When the trigonal FeCoNi2 (10-10) surface [P-3m1, no. 164] (8.5 Å thin film) is calculated with LDA, the magnetic moment per atom is 1.41 μB per atom.